* N2H4* + Cl* → NH2NH* + HCl* step on the (110) surface of W: harmonic transition-state theory on optB88-vdW//rev-vdW-DF2 (remark: the same calculation in rev-vdW-DF2 missed its lab check on barriers) log10 of the forward reaction rate per site in s⁻¹ at unit coverages and 200 °C -1.1, log10 of the forward reaction rate per site in s⁻¹ at unit coverages and 300 °C 1.4, log10 of the forward reaction rate per site in s⁻¹ at unit coverages and 400 °C 3.2, common logarithm of the rate constant of the back reaction in s⁻¹ per site, at 300 °C and unit coverages 8.1
* amorphous HfO2 surface bearing 6.7 OH groups per nm², reaction C4H7O2* + H* → C3H8 + CO2* at a full inhibitor layer of butanoic acid (bound by nPrCOOH + OH* → C4H7O2* + H2O; 5.0 per nm²), simulation cell cross-section 1.19 nm²: rev-vdW-DF2//r2SCAN+rVV10 (remark: r2SCAN+rVV10 missed its lab check on layers' densities and losses; one patch of a glass that a learned potential made) ΔE‡ 2.91 eV
* an isolated pair of neutral Ca and Pt atoms, lowest electronic state found, classical scattering by the repulsive part of the potential, by centre-of-mass energy: scalar-relativistic PBE0 (remark: not checked against measurements) diffusion cross-section Q⁽¹⁾ at E = 100 eV 4.19 Å², diffusion cross-section Q⁽¹⁾ at E = 300 eV 2.69 Å², diffusion cross-section Q⁽¹⁾ at E = 1000 eV 1.52 Å², diffusion cross-section Q⁽¹⁾ at E = 3000 eV 0.801 Å²
* surface reaction CH2N_ads → HCN_ads + H_ads on NiAl(110), Al/Ni termination: harmonic transition-state theory on optB88-vdW//rev-vdW-DF2 (remark: the same calculation in rev-vdW-DF2 missed its lab check on barriers) log10 kf(200 °C) in s⁻¹ 0.5, log10 kf(300 °C) in s⁻¹ 2.7, log10 kf(400 °C) in s⁻¹ 4.3, common logarithm of the rate constant of the back reaction in s⁻¹ per site, at 300 °C and unit coverages 6.0